Within r2SCAN+rVV10, BaTiF6(10-10) (R-3m) on top of Ga2O3(01-12) (R-3c), fit 2 is found to have a W_sep of 1.03 J/m², a minimum distance across the interface d_min of 1.82 Å and an interface dipole barrier of -0.0901 eV.
Within r2SCAN+rVV10, Pmc21 AlInN2(100) [wurtzite (11-20)] on P-4m2 InGaAs2(112) [zincblende (110)] is found to have a W_sep of 1.25 J/m², a minimum distance across the interface d_min of 1.93 Å and an interface dipole barrier of -0.485 eV.
Within DFT-r2SCAN, a (0001) slab of Zr5GaSn3 in P63/mcm is found to have a work function Φ of 3.5 eV.
Within r2SCAN+rVV10, Cu3VSe4(110) (P-43m) on top of WS2(0001) (P63/mmc) is found to have a W_sep of 0.401 J/m², a minimum distance across the interface d_min of 2.20 Å and an interface dipole barrier of 0.388 eV.